1. Zr2Co in #62: r²SCAN wavelength at the reflectance minimum 600 nm, reflectance at the dip minimum 52 %
2. Cd3SnBr8 in R-3m: HSE06 calculated minimum direct energy gap 3.77 eV, calculated SOC-corrected band gap 2.65 eV, calculated direct band gap with SOC 3.72 eV
3. Rb2TeSe4 in #12: GW (G₀W₀@r²SCAN) calculated minimum direct energy gap 2.09 eV, QP renormalization factor Z_VBM 0.74, Z(CBM) 0.75, calculated SOC-corrected band gap 1.94 eV, calculated direct band gap with SOC 2.08 eV
4. Rb3HoSc2Te6 in #12: r²SCAN+rVV10 shifted to the HSE06 gap (remark: 4f levels left out) calculated E_onset − E_g 0.71 eV, direct-transition absorption onset at α = 10 × 10⁴ cm⁻¹ 2.53 eV, direct absorption coefficient at 589 nm 0.00 per μm, photovoltaic efficiency limit of a 0.5 μm film from direct optical transitions 9.2 %
5. Ac2NTeF in #119: r²SCAN+rVV10 average Bader volume of Ac 24.3 Å³, average Bader volume of N 18.2 Å³, average Bader volume of Te 44.9 Å³, average Bader volume of F 12.1 Å³
6. Rb4Cl3F in #65: r²SCAN+rVV10 average Bader volume of Rb 28.4 Å³, average Bader volume of Cl 38.3 Å³, average Bader volume of F 22.2 Å³
7. CrRu5Ga4 in #123: r²SCAN (remark: metallic, and in good metals electrons carry most of the heat) K/G 2.04, longitudinal wave speed c_L 6.02 km/s, transverse sound velocity 3.28 km/s, mean sound speed 3.66 km/s, Debye temperature T_D 459 K, minimum lattice contribution to the thermal conductivity 1.2 W/(m K)
8. Sc6ZrIn in #123: r²SCAN d ln M/d ln V 2.78, B 63.0 GPa
9. Mg4Au5Sb in #123: r²SCAN DOS at the Fermi level 0.27 per eV per atom
10. Y3CoGa3Ge2 in #189: r²SCAN (remark: metallic, and in good metals electrons carry most of the heat) K/G 1.37, longitudinal wave speed c_L 5.13 km/s, transverse sound velocity 3.12 km/s, mean sound speed 3.45 km/s, Debye temperature T_D 384 K, minimum lattice contribution to the thermal conductivity 0.89 W/(m K)
11. LiMnPaS4 in Imma: r²SCAN shifted to the HSE06 gap refractive index in the long-wavelength limit 2.46, optical dielectric constant 6.05, n at 589 nm 2.76, optical anisotropy Δn in the long-wavelength limit 0.164, birefringence Δn at 589 nm 0.212, direct-transition absorption onset at α = 1 × 10⁴ cm⁻¹ 2.25 eV
12. Ca2AlVO5 in #8: r²SCAN+U average spin moment m_s per V site including the moments it induces 2 μ_B